Simulation summary

Crystal & Case & Theory & Remark & Covered area fraction (van der Waals spheres) & Largest gap diameter [angstrom] & Mean molecular height above the surface, measured to the topmost atom [angstrom] \\
\hline
a-Si$_{3}$N$_{4}$ with 4.3 NH$_{2}$/nm² and 4.3 NH/nm² & inhibitor layer of acetic acid (bound by AcOH + NH2* → C2H3O2* + NH3), 1.16 nm² cell, 0.9 molecules per nm² & r2SCAN+rVV10 & one patch of a glass that a learned potential made; the slab has a lower form & 0.16 & 9.7 & 2.5 \\
clean Mo(110) & inhibitor layer of 1,3-dimethylimidazol-2-ylidene (bound by IMe → C5H7N2* + ½ H2), 1.54 nm² cell, 0.7 molecules per nm² & r2SCAN+rVV10 & - & 0.24 & 8.6 & 4.2 \\
non-crystalline SiO$_{2}$ with 4.1 surface OH groups per square nanometer & inhibitor layer of trimethoxy(propyl)silane (bound by Si(nPr)(OMe)3 + H* → SiC5H13O2* + CH4O), 1.45 nm² cell, 0.7 molecules per nm² & r2SCAN+rVV10 & one patch of a glass that a learned potential made; the slab has a lower form; this layer may not form & 0.32 & 8.5 & 4.5 \\
adsorbate-free amorphous Al$_{2}$O$_{3}$ & full inhibitor layer of (dimethylamino)trimethylsilane (bound by SiMe3(NMe2) → SiC4H12N* + CH3*), 1.11 nm² cell, 0.9 molecules per nm² & r2SCAN+rVV10 & one more molecule would fit; one patch of a glass that a learned potential made & 0.50 & 5.5 & 4.0 \\
non-crystalline HfO$_{2}$ with 6.7 surface OH groups per square nanometer & inhibitor layer of bis(dimethylamino)dimethylsilane (bound by SiMe2(NMe2)2 + H* → SiC4H12N* + C2H7N), 1.19 nm² cell, 0.8 molecules per nm² & r2SCAN+rVV10 & one patch of a glass that a learned potential made; sensitive to the site & 0.31 & 8.4 & 4.5 \\